Simulation summary

* P63/mcm Hf5Si3(10-10) on Fm-3m NbN(100): r²SCAN+rVV10 work of separation W_sep 3.34 J m-2, shortest interfacial contact distance 2.09 Å, work function of Hf₅Si₃ minus that of NbN 0.55 eV